Calculated properties

compound & space group & method & polycrystalline transverse sound velocity [km/s] & θ$_{D}$ from elastic constants [K] \\
\hline
Fe4Pt4NiPd3 & P1 & EAM (force field) & 2.037 & 289.1 \\